Task: estimate the PBEsol result for Y2TeS [R-3m, #166].
Answer: intrinsic resistivity at 300 K 49 micro-ohm cm

Task: estimate the PBEsol result for ZrLuPSe [R3m, #160] (on the lattice of ScZrPSe).
Answer: intrinsic resistivity at 300 K 38 micro-ohm cm

Q: What does r2SCAN give for NbTaCN [Pmma, #51]?
A: The intrinsic resistivity at 300 K is 28 micro-ohm cm.

Q: What does PBEsol give for Zn2TiZrSi4 [P4mm, #99] (on the lattice of ZrTiCu2Si4)?
A: The intrinsic resistivity at 300 K is 40 micro-ohm cm.

Q: What does PBEsol give for SnZnHfSc [P4mm, #99]?
A: The intrinsic resistivity at 300 K is 70 micro-ohm cm.

Q: What does r2SCAN give for W2V2CN3 [Pmm2, #25]?
A: The intrinsic resistivity at 300 K is 35 micro-ohm cm.

Q: What does r2SCAN give for Sn2NiBaGe [I4mm, #107]?
A: The intrinsic resistivity at 300 K is 26 micro-ohm cm.

Task: estimate the PBEsol result for D019 Ir3Mo.
Answer: intrinsic resistivity at 300 K 14 micro-ohm cm

Q: What does r2SCAN give for Al2GaZnIn [I4mm, #107]?
A: The intrinsic resistivity at 300 K is 13 micro-ohm cm.

Q: What does PBEsol give for Hf4CoSi [I422]?
A: The intrinsic resistivity at 300 K is 109 micro-ohm cm.

Task: estimate the r2SCAN result for Au [Fm-3m] (+1.5% uniaxial strain along [001]) (remark: doubtful: the k-mesh, or the interpolation on it, may be too coarse).
Answer: intrinsic resistivity at 300 K 3 micro-ohm cm
When unstrained Au (Fm-3m) is measured, the resistivity is 2.35 μΩ cm (DC).

Q: What does r2SCAN give for Cu4IrHf [F-43m, #216]?
A: The intrinsic resistivity at 300 K is 36 micro-ohm cm.

Q: What does r2SCAN give for rhodium monoboride (RhB) [P-6m2, #187]?
A: The intrinsic resistivity at 300 K is 55 micro-ohm cm.

Task: estimate the PBEsol result for CuW [P4/mmm, #123] (on the lattice of WIr).
Answer: intrinsic resistivity at 300 K 22 micro-ohm cm

Q: What does PBEsol give for AgBaSi [P6_3/mmc, #194]?
A: The intrinsic resistivity at 300 K is 35 micro-ohm cm.

Q: What does PBEsol give for PdLiIn2 [Fm-3m]?
A: The intrinsic resistivity at 300 K is 10 micro-ohm cm.